DFT results

## Ba3TmRu2O9 (space group P63/mmc)
r²SCAN+DMFT at 600 K with no U on the anions results
remark: as a metal, which may be false; 4f levels left out
visible light transmittance of a 10 nm film (DMFT): 77.5 %
band gap in the paramagnetic state (DMFT optics): 0.0 eV